| crystal | functional | remark | result |
|---|---|---|---|
| a-Hf₂₄.₈Y₁₅.₂O₃₅.₄N₂₄.₆ | r²SCAN+rVV10 | a learned potential made the glass | specific heat capacity in the harmonic approximation at 100 K 0.129 J/(g K); specific heat capacity in the harmonic approximation at 150 K 0.188 J/(g K); specific heat capacity in the harmonic approximation at 200 K 0.232 J/(g K); specific heat capacity in the harmonic approximation at 250 K 0.265 J/(g K); specific heat capacity in the harmonic approximation at 300 K 0.289 J/(g K); specific heat capacity in the harmonic approximation at 400 K 0.319 J/(g K) |
| a-Te-Sb-As (32 at.% Sb and 13 at.% As, balance Te) | r²SCAN+rVV10 | a learned potential made the glass; this method failed its lab check; its conductivities tend to be low | Allen-Feldman thermal conductivity at 600 K 0.162 W m⁻¹ K⁻¹ |